- hexagonal La2O3 (P-3m1, #164), Pd substituting for La (Pd_La), using elemental reference phases for the atomic chemical potentials: rev-vdW-DF2 with HSE06 band edges (remark: not checked against measurements) formation energy with Fermi level in mid gap 7.65 eV, most stable charge with Fermi level in mid gap -1 e
- Mo2N (molybdenum nitride) (I4_1/amd, #141), Al at an interstitial site (Al_i): PBEsol on r²SCAN geometries (remark: not checked against measurements; the host's order may not be its lowest; the perfect host can distort, which makes this less sure; a lower, rearranged form of the interstitial may be missing; a lower, disordered structure isn't counted; it pushes an atom of N off its site) solution energy (against bulk Al) 5.02 eV
- elementary step CH2N* + * → HCN* + H* on Mo(110): rev-vdW-DF2 (remark: this method missed its lab check) activation barrier from the adsorbed reactant 0.38 eV
- interfacial carbon interstitial in coincidence-matched Al3Sc(111)/Ti(0001), Γ = 1/0.87 atoms/nm², 1:4 interface supercell, twisted by 0°, Ti lattice strained -1.6% and -1.6%: GGA-PBEsol (remark: not checked against measurements; an idealized interface, with no sites tried inside the Ti) segregation energy from an interstitial site in bulk Al3Sc (negative if bound) (most stable site) -1.40 eV